Simulation summary

At the MS1 level, Pd3Au3InSb (space group Pm) shows a ΔEf of -0.3 eV/atom.
According to r2SCAN, Zr₆N₂O (space group #58) has a ΔEf of -1.6 eV/atom.
According to SevenNet-l3i5 (machine-learned potential), Cd4SSeTe2 (space group Amm2) has a ΔEf of -0.5 eV/atom.
At the r2SCAN-L level, intermetallic Sc₂AuGa₃ (space group #156) (remark: doubtful: it includes the strain energy of another functional's geometry) shows a ΔEf of -0.6 eV/atom.
According to BEEF-vdW, intermetallic Mg₂ScSn₃ (space group #65) has a ΔEf of -0.3 eV/atom.
According to vdW-DF-cx, CsRbSn4Br10 (space group I422) has a ΔEf of -1.4 eV/atom.
According to r2SCAN, dizirconium silicide (Zr₂Si) (space group #189) has a ΔEf of -0.8 eV/atom. Experimentally, Zr2Si (CuAl2 type, I4/mcm) has a formation enthalpy of -50 kcal/mol (298 K).
According to r2SCAN, ordered WSi₁.₅Ge₀.₅ (space group #38) has a ΔEf of -0.2 eV/atom.
According to r2SCAN+D3(BJ), intermetallic Ba₂Sr₂Zn (space group #139) has a ΔEf of -0.1 eV/atom.
According to GAM, intermetallic CuInSn (space group #216) (remark: doubtful: it includes the strain energy of another functional's geometry) has a ΔEf of 0.1 eV/atom.
According to LDA, the lithium carbide LiC₁₂ (space group #191) (remark: doubtful: it includes the strain energy of another functional's geometry) has a ΔEf of 0.0 eV/atom.
At the PBEsol level, Cu3AgGe2S6 (space group P1) shows a ΔEf of -0.3 eV/atom.
At the MS-B86bl level, Ti₂TeSe₆ (space group #12) (remark: doubtful: it includes the strain energy of another functional's geometry) shows a ΔEf of -0.7 eV/atom.
At the HSE06 level, CuSbS₃ (space group #12) shows a ΔEf of -0.1 eV/atom.
According to LDA, intermetallic Ta₂RuFe₃ (space group #194) (remark: doubtful: it includes the strain energy of another functional's geometry) has a ΔEf of -0.2 eV/atom.
According to r2SCAN+rVV10, the cobalt bismuth oxide Co₂BiO₆ (space group #162) (remark: doubtful: it includes the strain energy of another functional's geometry) has a ΔEf of -1.2 eV/atom.